Task: estimate the transition-state theory on optB88-vdW//r²SCAN+rVV10 (no better than guessing on published processes) result for the initial uptake of diethylzinc with no inhibitor on bare Mo(110) versus amorphous Al2O3 with 7.2 OH per nm² (precursor at 10 Pa) (remark: r2SCAN+rVV10 missed its lab check on sticking probabilities; first steps on ideal surfaces, not a film's selectivity; one patch of a glass that a learned potential made; the slab has a lower form; this approach missed its lab check on selectivity; uptake on Mo(110) may be too high).
Answer: log10 of the ratio of the uptake rate on Mo(110) to that on Al$_2$O$_3$ at 150 °C 0.0, log10 of the ratio of the uptake rate on Mo(110) to that on Al$_2$O$_3$ at 250 °C 0.1 and log10 of the ratio of the uptake rate on Mo(110) to that on Al$_2$O$_3$ at 350 °C 0.4